rMS-RPBEl run on (1 1 0) ordered InP0.5Sb0.5 surface (I-42d, No. 122), film 8.8 angstroms in thickness (remark: doubtful: it includes the strain energy of another functional's geometry) finished: E_surf = 0.39 J/m²
vdW-DF-cx run on (1 0 0) Br2Cl2MgRb2 surface (I4/mmm, No. 139), film 10.0 angstroms in thickness (remark: doubtful: it includes the strain energy of another functional's geometry) finished: E_surf = 0.35 J/m²
HSE06 run on AgSO4 (silver(II) sulfate) (I-4, No. 82), (1 0 0)-oriented surface, film 8.8 angstroms in thickness (remark: doubtful: it includes the strain energy of another functional's geometry) finished: E_surf = 0.11 J/m²
HSE06 run on (11-20) CaNiSi2 surface (P63/mmc, No. 194), film 5.8 angstroms in thickness (remark: doubtful: it includes the strain energy of another functional's geometry) finished: E_surf = 1.15 J/m²
PBEsol run on Ti4Mo (P21/m), (001) surface, 8.0 Å film finished: E_surf = 1.76 J/m²
MEAM (force field) run on (1 1 0) Co4Pt surface (I4/m, No. 87), film 8.0 angstroms in thickness finished: E_surf = 2.11 J/m²
PBEsol run on (11-20) HgP2 surface (Cm, No. 8), film 10.0 angstroms in thickness finished: E_surf = 0.47 J/m²
HSE06 run on (11-20) AsBaTl surface (P3m1, No. 156), film 9.2 angstroms in thickness (remark: doubtful: it includes the strain energy of another functional's geometry) finished: E_surf = 0.41 J/m²
PET-MAD-S 1.6+D3(BJ) (machine-learned potential) run on CaHfS3 (Pnma), (100) surface, 3.5 Å film finished: E_surf = 1.17 J/m²
r²SCAN+SOC run on (1 0 0) Si3VW4 surface (I4/mcm, No. 140), film 9.6 angstroms in thickness finished: E_surf = 3.05 J/m²
LDA run on (1 0 0) Ag2BaInMg surface (I-4m2, No. 119), film 4.5 angstroms in thickness (remark: doubtful: it includes the strain energy of another functional's geometry) finished: E_surf = 0.78 J/m²
SevenNet-l3i5 (machine-learned potential) run on (11-20) BaGa4Ir2Pd surface (R-3m, No. 166), film 6.4 angstroms in thickness finished: E_surf = 0.84 J/m²
PBEsol run on (11-20) BiMg2N surface (R-3m, No. 166), film 8.2 angstroms in thickness finished: E_surf = 1.23 J/m²
r²SCAN+rVV10 run on (1 1 0) IrMgNiSc surface (F-43m, No. 216), film 4.4 angstroms in thickness finished: E_surf = 1.74 J/m²
PET-OMAD-S (machine-learned potential) run on (0 0 1) ordered W0.6Mo0.4Ge0.4Si1.6 surface (C2/m, No. 12), film 11.4 angstroms in thickness finished: E_surf = 2.12 J/m²
HISS run on (1 0 0) InPtRh2 surface (I4/mmm, No. 139), film 6.0 angstroms in thickness (remark: doubtful: it includes the strain energy of another functional's geometry) finished: E_surf = 1.86 J/m²
PBEsol run on (1 0 0) As3Ba2Ta surface (Cmcm, No. 63), film 6.4 angstroms in thickness finished: E_surf = 0.61 J/m²
PBEsol run on (0 0 1) IrNiO4 surface (P2/c, No. 13), film 7.5 angstroms in thickness (remark: doubtful) finished: E_surf = 1.31 J/m²
PET-OMAD-S (machine-learned potential) run on V5Si3 (I4/mcm), (101) surface, 8.4 Å film finished: E_surf = 2.54 J/m²
LDA run on (1 1 0) CrV surface (Imma, No. 74), film 4.7 angstroms in thickness (remark: doubtful: it includes the strain energy of another functional's geometry) finished: E_surf = 3.71 J/m²
PBEsol run on (1 1 0) KLiMgO2 surface (C2/m, No. 12), film 9.5 angstroms in thickness finished: E_surf = 1.19 J/m²
HISS run on (1 0 0) AsNiO4 surface (I41md, No. 109), film 9.3 angstroms in thickness (remark: doubtful: it includes the strain energy of another functional's geometry) finished: E_surf = 0.71 J/m²
r2SCAN run on (0001) MoTa2Ti6 surface (P-3, No. 147), film 5.6 angstroms in thickness (remark: doubtful: it includes the strain energy of another functional's geometry) finished: E_surf = 2.31 J/m²
r²SCAN+rVV10 run on Co4AgAl5 (P4/mmm), (110) surface, 4.0 Å film finished: E_surf = 2.40 J/m²